* m-ZrO2 (-111) slab in vacuum (P21/c, 6 cation layers), with 2 H2O taken up on each face, doped with 1 Al for Zr and 1 interstitial H per 44 Å² cell, dopants in the outermost cation layer: r2SCAN+rVV10 (remark: not checked against measurements) dissolution energy of aluminium from α-alumina and H2O, with monoclinic ZrO2 as by-product 0.123 eV per Al
* m-HfO2 (-111) slab in vacuum (P21/c, 6 cation layers), with 2 H2O taken up on each face, doped with 2 Al for Hf and 1 O vacancy per 44 Å² cell, dopants in the middle layers: PBEsol on r2SCAN+rVV10 geometries (remark: not checked against measurements) energy of solution with corundum consumed and monoclinic HfO2 released 1.431 eV per Al
* freestanding anatase (I41/amd) TiO2 (101) slab with 6 cation layers, 2×1 cell, bare, doped with 1 Al for Ti and 1 F for O per 39 Å² cell, dopants in the second cation layer: r2SCAN+rVV10 (remark: not checked against measurements) solution energy (taking up corundum and HF and giving off rutile TiO2 and H2O) -0.442 eV per Al, dopant-induced shift in the vacuum-level step ΔE_vac (dopant side minus far side) 0.07 eV